1. In<sub>2</sub>PAs in P3m1: DFT-PBE unit-cell edge length a 4.284 Å, length of lattice vector c 14.08 Å, D<sub>calc</sub> 4.977 g/cm3, average nearest-neighbor distance 2.615 Å
2. Pb2BiTaO6 in Amm2, -1.5% biaxial strain in the (001) plane: PET-OMat-S (machine-learned potential) mean atomic volume 18.0 Å3/atom
3. BAl<sub>3</sub>P<sub>2</sub>As<sub>2</sub> in Pmm2: HSE06@PBE theoretical minimum direct band gap 1.462 eV
4. In<sub>2</sub>GaAlO<sub>6</sub> in R3: DFT (LDA) (remark: doubtful: it includes the strain energy of another functional's geometry) ΔE<sub>f</sub> -2.29 eV atom⁻¹
5. HfMoN<sub>2</sub> in P4/mmm, lattice fixed to that of TiMoN<sub>2</sub>: DFT-PBEsol DOS within ~0.2 eV of E<sub>F</sub> 0.556 states/eV per atom, average electron speed at the Fermi level 5.558 10⁵ m/s
6. InCl, sheet: DFT (LDA) theoretical minimum direct band gap 2.669 eV
7. Au<sub>2</sub>I<sub>3</sub> in R-3c: DFT-PBE DOS within ~0.2 eV of E<sub>F</sub> 0.826 states/eV per atom
8. CaH<sub>4</sub>CdO<sub>4</sub>, two-dimensional crystal: DFT-r2SCAN electron affinity χ 1.39 eV
9. Ti4CN3 in Pmmm: MACE-MPA-0 (machine-learned potential) (remark: without LO-TO splitting) ω<sub>max</sub>(Γ) 668 cm^-1
10. WMoTe<sub>4</sub> in Pm: rVV10 unit-cell edge length a 6.393 Å, b lattice parameter 3.556 Å, length of lattice vector c 14.22 Å, D<sub>calc</sub> 8.117 g/cm3, average nearest-neighbor distance 2.785 Å, β (conventional cell) 90.06 degrees
11. cubic cadmium sulfide in F-43m: BLYP K<sub>0</sub> 46 GPa; vs experiment: CdS (hexagonal, P63mc): bulk modulus 59 GPa (polycrystal, 293 K)
12. Bi<sub>3</sub>Sb<sub>3</sub>Se<sub>4</sub>Te<sub>5</sub> in Cm: PBE+D3(BJ) mean atomic volume 30.3 Å3/atom
13. Mg3ZnO4 in P-43m, -0.5% biaxial strain in the (001) plane: PBE+D3(BJ) mean atomic volume 12.2 Å3/atom
14. Nb<sub>5</sub>P<sub>6</sub> in P6<sub>3</sub>/mcm: SevenNet-l3i5 (machine-learned potential) (remark: without LO-TO splitting) ω<sub>max</sub>(Γ) 398 cm^-1
15. cubic strontium chloride, biaxial ε<sub>∥</sub> = +2%, (001) plane: DFT-PBE (remark: without LO-TO splitting) ω<sub>max</sub>(Γ) 174 cm^-1
16. GeMgO<sub>2</sub> in P2<sub>1</sub>/m: DFT-PBEsol average of the 4 shortest interatomic distances from the Ge site 2.030 Å